Computed values

When the CaAuInGa (100) surface in #12 (10.4 Å thick film) is calculated with HSEsol+SOC (remark: doubtful), the density of states N(E) averaged over approximately E_F ± 0.2 eV is 0.329 states/eV per atom. We ran HSE06 on Nb2Au3 in I4/mmm and found that its density of states N(E) averaged over approximately E_F ± 0.2 eV is 0.543 states/eV per atom. We ran r²SCAN+SOC on Mg4Au2Sn in #166 and found that its density of states N(E) averaged over approximately E_F ± 0.2 eV is 0.311 states/eV per atom. When the SrLa2Ag (110) surface in #99 (5.3 Å thick film) is calculated with r2SCAN, the density of states N(E) averaged over approximately E_F ± 0.2 eV is 1.033 states/eV per atom. We ran SG4 on the NiAs-type niobium monosulfide (11-20) surface (8.1 Å thick film) and found that its density of states N(E) averaged over approximately E_F ± 0.2 eV is 0.816 states/eV per atom. When the (100) surface of TiIr2 in Cmmm (5.8 Å film) is calculated with LDA, the density of states N(E) averaged over approximately E_F ± 0.2 eV is 1.057 states/eV per atom. When the NbMo4Cr (101) surface in #123 (11.8 Å thick film) is calculated with LDA, the density of states N(E) averaged over approximately E_F ± 0.2 eV is 0.812 states/eV per atom. When the Sc3IrGa2Al3 (10-10) surface in #189 (5.7 Å thick film) is calculated with r2SCAN, the density of states N(E) averaged over approximately E_F ± 0.2 eV is 1.054 states/eV per atom. When the CrRh4 (110) surface in #87 (8.4 Å thick film) is calculated with BLYP, the density of states N(E) averaged over approximately E_F ± 0.2 eV is 1.506 states/eV per atom, the spin polarization around the Fermi energy is 21.09 % and the max. atomic spin moment m_s is 1.936 μ_B. We ran SOGGA on the La3Co (100) surface in #62 (3.5 Å thick film) and found that its density of states N(E) averaged over approximately E_F ± 0.2 eV is 1.987 states/eV per atom. When IrAl3 in #63 is calculated with PBEsol, the density of states N(E) averaged over approximately E_F ± 0.2 eV is 0.223 states/eV per atom. When the (001) surface of Y3Ge2Si2 in C2/m (20.0 Å film) is calculated with LDA, the density of states N(E) averaged over approximately E_F ± 0.2 eV is 0.479 states/eV per atom. When Ti2TaC2N in #164 is calculated with WC, the density of states N(E) averaged over approximately E_F ± 0.2 eV is 0.346 states/eV per atom. When the (010) surface of Ti5V3C2N2 in Cm (6.8 Å film) is calculated with r²SCAN+rVV10, the density of states N(E) averaged over approximately E_F ± 0.2 eV is 0.592 states/eV per atom and the spin polarization around the Fermi energy is 11.26 %. When a (110) thin film of Ti2NbRu3 (roughly 9 Å in thickness, a {110} face of the cubic parent, outermost ruthenium substituted with cobalt) is calculated with HSE06, the density of states N(E) averaged over approximately E_F ± 0.2 eV is 0.442 states/eV per atom. When the Ru2Rh3Pt4 (100) surface in #12 (10.9 Å thick film) is calculated with HISS, the density of states N(E) averaged over approximately E_F ± 0.2 eV is 0.764 states/eV per atom. We ran r2SCAN on the Sc3Rh (110) surface in #62 (7.8 Å thick film) and found that its density of states N(E) averaged over approximately E_F ± 0.2 eV is 1.285 states/eV per atom. When the (11-20) surface of TaVMoC2 in R3m (7.6 Å film) is calculated with r2SCAN, the density of states N(E) averaged over approximately E_F ± 0.2 eV is 0.667 states/eV per atom. When MgZr4Rh5 in #123 is calculated with r²SCAN+rVV10, the density of states N(E) averaged over approximately E_F ± 0.2 eV is 0.783 states/eV per atom. When the HfZrSbAs (11-20) surface in #164 (3.9 Å thick film) is calculated with PBEsol, the density of states N(E) averaged over approximately E_F ± 0.2 eV is 0.599 states/eV per atom. We ran HSE06 on the (110) surface of RhZnSn in F-43m (10.7 Å film) (remark: doubtful) and found that its density of states N(E) averaged over approximately E_F ± 0.2 eV is 0.395 states/eV per atom. When the Ti5Ru4Al (110) surface in #123 (6.5 Å thick film) is calculated with r2SCAN, the density of states N(E) averaged over approximately E_F ± 0.2 eV is 0.797 states/eV per atom. We ran HSE12s on the Fe5As (010) surface in #65 (11.8 Å thick film) and found that its density of states N(E) averaged over approximately E_F ± 0.2 eV is 0.354 states/eV per atom, its spin polarization around the Fermi energy is -37.75 % and its max. atomic spin moment m_s is 3.383 μ_B. When the (110) surface of Ag4Zn in C2/m (10.2 Å film) is calculated with BLYP, the density of states N(E) averaged over approximately E_F ± 0.2 eV is 0.324 states/eV per atom.